{"compound": "Fm-3m TiC(100) on I-42d MgSiAs2(101)", "method": "r2SCAN+rVV10", "shortest film–substrate distance [Å]": 2.06, "dipole potential step across the interface [eV]": 0.48}
{"compound": "I4/mmm Y2BiO2(101) on P-62m Pd2Si(11-21)", "method": "r2SCAN+rVV10", "W_sep [J m⁻²]": 1.37, "shortest film–substrate distance [Å]": 1.72, "contact potential difference (CPD) [eV]": -3.04}
{"compound": "LiC(101)/Sc2Si2O7(110) heterojunction", "method": "r2SCAN+rVV10 with HSE06 band edges", "valence band offset (LiC relative to Sc2Si2O7) [eV]": 1.36, "conduction band offset (LiC relative to Sc2Si2O7) [eV]": -0.39}
{"compound": "junction between AlxGa1−xAs (x = 0.5625) and HgxZn1−xS (x = 0.5), pseudomorphic on Al0.5625Ga0.4375As(110)", "method": "HSE06 + spin-orbit coupling", "remark": "this method failed a lab check: barrier for electrons", "conduction band offset (Hg0.5Zn0.5S relative to Al0.5625Ga0.4375As) [eV]": -1.170}
{"compound": "Ir/GaN(10-10) Schottky junction", "method": "r²SCAN", "interfacial energy γ [J m⁻²]": 2.50}
{"compound": "AuGa2/6H-SiC(0001) Schottky junction", "method": "r2SCAN with HSE06 band edges", "remark": "this method failed its lab check", "n-type Schottky barrier height [eV]": 1.05, "p-type Schottky barrier height [eV]": 1.86}
{"compound": "MoP(10-11)/Cu2HgSiSe4(110) interface", "method": "r2SCAN+rVV10", "remark": "this method failed a lab check: work of separation", "W_sep [J m⁻²]": 1.49}
{"compound": "P31c Ge3N4(10-10) on P4/nmm LaOF(100)", "method": "r2SCAN+rVV10", "W_sep [J m⁻²]": 1.89, "shortest film–substrate distance [Å]": 1.73, "dipole potential step across the interface [eV]": 1.39}
{"compound": "GaN covered by a-B2Si2O7", "method": "r2SCAN with hybrid band edges", "remark": "a learned potential made the glass", "ΔE_v (barrier for holes from GaN into B2Si2O7) [eV]": 3.136}
{"compound": "La2Pd2O5(110)/WS2(0001) interface", "method": "r2SCAN+rVV10", "W_sep [J m⁻²]": 0.62, "shortest film–substrate distance [Å]": 2.77, "dipole potential step across the interface [eV]": -0.87}
{"compound": "InGaSb2 covered by a-Al0.9Ta0.1O1.6", "method": "r2SCAN with hybrid band edges", "remark": "a learned potential made the glass; this method failed its lab check", "ΔE_c (Al0.9Ta0.1O1.6 minus InGaSb2) [eV]": 3.207, "ΔE_v (barrier for holes from InGaSb2 into Al0.9Ta0.1O1.6) [eV]": 3.828}
{"compound": "Pt3Sc gate on a-ZrO2", "method": "r²SCAN", "remark": "a learned potential made the glass; this method failed a lab check: effective work function on HfO₂", "WF_eff [eV]": 4.431}
{"compound": "In2AsP covered by a-Hf0.5La0.5O1.27N0.32", "method": "dielectric-dependent PBE0", "remark": "a learned potential made the glass; this method failed its lab check", "calculated gate dielectric bandgap [eV]": 4.425}
{"compound": "amorphous Lu0.7Al0.3O1.5 on GaN", "method": "r²SCAN", "remark": "a learned potential made the glass", "density of the dielectric [g cm⁻³]": 7.566, "optical dielectric constant of the insulator": 3.361}
{"compound": "Sr3SiO(001)/SrTiO3(110) interface", "method": "r2SCAN+rVV10", "W_sep [J m⁻²]": 1.09, "shortest film–substrate distance [Å]": 2.47, "dipole potential step across the interface [eV]": -1.83}
{"compound": "Ni3C(10-14)/TaC(100) interface", "method": "r2SCAN+rVV10", "W_sep [J m⁻²]": 3.54, "shortest film–substrate distance [Å]": 1.85, "contact potential difference (CPD) [eV]": 0.78}